Formula	System	Functional	Remark	Jump barrier into an adjacent zirconium vacancy [eV]
Li on Zr's site in amorphous Ru50Zr50	mean over sites	PBEsol on r²SCAN geometries	not checked against measurements; a learned potential made the glass; some hops end in hardly any well; only 1 site gave a value; sites were chosen for an easy hop of the host's atom	0.21
P-for-Zr substitution in amorphous Zr<sub>41</sub>Si<sub>11</sub>N<sub>48</sub>	average over sites	RPBE on r²SCAN geometries	not checked against measurements; a learned potential made the glass; some hops don't start from their lowest state; sites were chosen for an easy hop of the host's atom	0.99
Ag-for-Zr substitution in amorphous ZrB<sub>2</sub>	average over sites	PBEsol on r²SCAN geometries	not checked against measurements; a learned potential made the glass; some hops end in hardly any well; sites were chosen for an easy hop of the host's atom	0.44